* diamond cubic silicon (Fd-3m, no. 227), substitutional K dopant, neutral, 1 unpaired electron, K relaxed off the site: HSE06 (remark: from a small supercell, whose images affect the defect strongly; rough, as an atom is too loosely held to be harmonic) K–Si bond-stretching force constant (closest Si atom among the neighbours of K and of its original site) 3.0 eV/Å², longitudinal force constant between K and the 2nd nearest of the Si atoms neighboring it or its starting site 3.3 eV/Å², K–Si stretching force constant for the 3rd to 4th nearest Si among the neighbors of K and of its initial site 2.4 eV/Å²